Simulation summary

Iron on the indium site in ZB indium(III) phosphide (charge -1, spin 2, about D2d symmetry, nucleus: Fe with 4 P at 2.43 Å, part of the defect and with the most spin) was studied in HSE06 hybrid DFT (remark: transition-metal guests' couplings missed their lab check; the orbital term is left out, and may be large), where its isotropic ⁵⁷Fe hyperfine coupling a equals -10.4 MHz and its axial ⁵⁷Fe hyperfine coupling b (A∥ = a + 2b) equals 5.42 MHz.